Compound	Case	Theory	Remark	E_B(N 1s) + Φ(adsorbate-free surface) − E_B(N 1s, N bonded to 2 H and N in N2H4 gas) [eV]
Ru(0001), with a quarter layer of O in hcp hollows (2×2)	N atom (in H3N2; bonded to 2 H and N, and to Ru of the surface) of the adsorbed product of the step N2H4 → NHNH2* + H* (N2H4 dissociates at a bond to H), coverage 0.99 per nm²	PBEsol ΔSCF on r²SCAN+rVV10 geometries	not checked against measurements; the product may have lower forms	-0.05